DFT results

| Compound | Space group | Case | Functional | Remark | Hafnium-177 hyperfine interaction tensor eigenvalue closest to zero [MHz] | ¹⁷⁷Hf principal hyperfine coupling constant (middle by magnitude) [MHz] | Largest-magnitude principal value of the ¹⁷⁷Hf hyperfine tensor [MHz] |
|---|---|---|---|---|---|---|---|
| monoclinic hafnium oxide | - | nearest-neighbor Nb_Hf–Vac_O pair, charge 0, spin 1/2, on the O site with 4 Hf at a mean 2.20 Å, about C1 symmetry, nucleus: Hf with 6 O at 2.03 to 2.24 Å, 3.41 Å from the atom with the most spin | HSE06 | hardly checked against measurements for such a metal; the isotropic part lacks core polarization | -10.2 | -12.4 | -13.0 |
| ordered Hf0.5Zr0.5O2 | Pc | nearest-neighbor La_Zr–Si_Hf pair, polar orthorhombic phase, Hf and Zr in alternate (001) planes, charge 0, spin 1/2, about C1 symmetry, nucleus: Hf with 7 O at 2.09 to 2.32 Å, 3.44 Å from the atom with the most spin | HSE06 | a lower, rearranged state exists; the isotropic part lacks core polarization | -10.5 | -11.4 | -11.9 |
| hafnium silicate (HfSiO4) | I41/amd | nearest-neighbor Al_Si–Ti_Hf pair, charge 0, spin 1/2, about Cs symmetry, nucleus: Hf with 8 O at 2.10 to 2.41 Å, 2.41 Å from the atom with the most spin | HSE06 | the isotropic part lacks core polarization | -7.86 | -8.08 | -9.31 |